Simulation summary

- WCTe in Cmc21: GGA-PBEsol density of electronic states g(E) within roughly 0.2 eV on either side of the Fermi level 0.484 states/eV per atom